According to DFT-PBEsol, a neutral C interstitial in Sc2AuAl3 [R-3m] (24-atom cell, from the pure elements) has a defect formation energy of 1.37 eV.
At the DFT-PBEsol level, a neutral H interstitial in Ru2PtNiAl4 [R-3m] (32-atom cell, from the pure elements) shows a defect formation energy of 0.70 eV.
At the DFT-HSE06 level, the (100) face of Ra2ZrO4 [I4/mmm] (10.5 Å film) shows a valence band maximum below the vacuum level of 4.25 eV.
According to rVV10, a 2D slab of SnPtS3Se [Cm] (3 layers) has a cleaving energy of 0.44 J/m2.
At the DFT-HSE06 level, Cd at the Li position in KLi2AcBi2 [P-3m1] (1 in 8) shows a theoretical largest eigenvalue gap in the neighborhood of the Fermi level of 0.516 eV and a theoretical HOMO-LUMO gap of 0.000 eV.
According to DFT-PBEsol, Mg2Rh2Si [P4/mbm] has an average volume per atom of 15.8 Å^3/atom.
According to vdW-DF2, the (100) surface of CdHg2Se2Te [Cmc21] (13.2 Å film) (remark: doubtful: it includes the strain energy of another functional's geometry) has a surface energy γ of 0.20 J/m2.
According to DFT-r2SCAN, Ra at the Rb position in Rb2Cu2ZrS4 [P-1] (1 in 6) has a lattice parameter a of 3.831 Å, a b-axis length of 7.324 Å, a unit cell dimension c of 7.662 Å, a mean dopant-site bond length (CN = 13) of 3.503 Å and a relative change in volume per atom of -0.428 %.
According to PET-OMat-S (machine-learned potential), Ta5VNi2 [P-4m2] has an average volume per atom of 15.9 Å^3/atom.
According to HISS, the (110) face of Ir5CoAl4 [P4/mmm] (4.2 Å film) has an E_vac − E_F of 4.95 eV.
According to optPBE-vdW, Ag2HgGeS2Se2 [Fmm2] (remark: doubtful: it includes the strain energy of another functional's geometry) has an E_f of -0.21 eV per atom.
According to DFT-PBEsol, La2S2Po [P-3m1] has a Voigt–Reuss–Hill shear modulus of 23.98 GPa, a VRH Young's modulus of 63.06 GPa, a c11 of 86.20 GPa and a c12 of 51.13 GPa.
According to r²SCAN+SOC, the (110) face of Ta3Pt4 [I4/mmm] (9.5 Å film) (remark: doubtful: it includes the strain energy of another functional's geometry) has a surface energy γ of 2.01 J/m2.
According to DFT-PBEsol, Ga4AlAs5 [Cm] has an E_f of -0.33 eV per atom.
According to DFT-r2SCAN, Li at the vanadium position in C15 TaV2 (1 in 16) has a substitutional energy of 1.91 eV.
At the SCAN level, BaSn2O3 [Cmcm] shows a hole effective mass (harmonic mean over directions) of 0.341 m₀.